First-principles data

rhombohedral thallium bismuth disulfide (R-3m) by r²SCAN -> cohesive energy per atom 3.06 eV/atom
paraelectric SbSI (Pnma) by r2SCAN+rVV10 -> cohesive energy per atom 2.82 eV/atom
K4Si23 (Pm-3n) by r2SCAN+rVV10 -> cohesive energy per atom 4.29 eV/atom
monoclinic Mg7Si4O14(OH)2 (C2) by r²SCAN -> cohesive energy per atom 5.62 eV/atom
triclinic cupric tungstate (P-1) by r²SCAN -> cohesive energy per atom 5.67 eV/atom
AlB2-type TaB2 (P6/mmm) by r2SCAN+rVV10 -> cohesive energy per atom 7.68 eV/atom; vs experiment: cohesive energy = 7.37 eV per atom (hexagonal, atomization energy from thermochemical data at 298 K)
cubic LaV2Al20 (Fd-3m) by r²SCAN -> cohesive energy per atom 3.92 eV/atom
orthorhombic potassium monoferrite (Pbca) by r2SCAN+rVV10 -> cohesive energy per atom 4.72 eV/atom